{"compound": "Rb2P2S6", "space_group": "Immm", "method": "hybrid DFT (HSE06)", "average volume per atom [Å³/atom]": 30.0}
{"compound": "UHf2C3", "space_group": "Immm", "method": "DFT (r2SCAN)", "average volume per atom [Å³/atom]": 13.5}